1. ScZr3Zn8 (space group R3m): r²SCAN formation enthalpy -0.4 eV/atom
2. CoPt3 (space group P4/mmm): r²SCAN mean Bader atomic volume of cobalt 9.7 Å³, mean Bader atomic volume of platinum 15.9 Å³
3. RbSrGaF6 (space group P312): r²SCAN EFG Vzz (Rb) -1.63 ×10²¹ V/m², EFG asymmetry (Rb) 0.00, magnitude of the Rb quadrupole coupling constant 5.26 MHz, highest Rb NQR frequency 2.63 MHz, EFG Vzz (Sr) 9.55 ×10²¹ V/m², EFG asymmetry (Sr) 0.00
4. Li3Pd3Zn2 (space group R3m): r²SCAN absorptive part of the interband relative permittivity at 3 eV 7.5, absorptive part of the interband relative permittivity at 5 eV 3.3